First-principles data

formula & symmetry & system & functional & remark & formation energy relative to that of interstitial N next to a vacancy of Al, vacancy on the 8d Al site [eV] \\
\hline
orthorhombic Al$_3$Ni & Pnma, orthorhombic & rearranged defect that replaces one Al with N & RPBE & not checked against measurements & -0.65 \\